Simulation summary

| Crystal | Theory | Remark | ΔE(triplet → singlet) [kJ mol⁻¹] |
|---|---|---|---|
| gaseous RhHCl3F | ωB97M-V//ωB97X-D3(BJ) | the singlet is spin-contaminated, so the true gap may be twice this; a species has a lower, rearranged form | 6.2 |